Calculated properties

When Mn substituting for Co (site 1 of 2) in MgCo (Fd-3m) (1 in 12) is calculated with HISS (remark: doubtful), the net spin magnetisation per cell is 25.08 μ_B.